We ran r²SCAN+rVV10 on the etch step (*Si)2(*SiH)Si(NH2) + HF(g) → (*Si)2SiF(NH2) + *SiH2 (HF breaking the Si-Si dimer bond) on Si(100)-(2×1), with one H on each dimer atom (1.18 nm² cell) (remark: this method missed its lab check on barriers) and found that its activation barrier (from the adsorbed state) is 1.63 eV, its transition-state energy (relative to the separated reactants) is 1.04 eV and its reverse barrier is 2.57 eV.
We ran r²SCAN+rVV10 on the etch step (*O)3SiF + H2S(g) → (*O)2SiF(SH) + *OH (H2S breaking the Si-O back bond) on a-SiO2 surface with OH coverage of 4.1 nm⁻² (Si site with initial bond lengths Si-F 1.58 Å and Si-O 1.60, 1.61, 1.63 Å, breaking the 1.63 Å bond, 1.45 nm² cell) (remark: this method missed its lab check on barriers; one patch of a glass that a learned potential made; one site of one small amorphous model; the reference surface relaxed to a lower form; the surface is metastable, as it has a lower form) and found that its activation barrier (from the adsorbed state) is 1.90 eV, its transition-state energy (relative to the separated reactants) is 1.48 eV, its reverse barrier is 1.85 eV and its overall barrier (largest rise from any state to a later one) is 1.90 eV.